compound & space group & system & theory & volume [Å³/atom] \\
\hline
Cd3SSeTe & P3m1, trigonal & biaxial ε_∥ = -2%, (11-20) plane & PET-OMAD-S (machine-learned potential) & 28 \\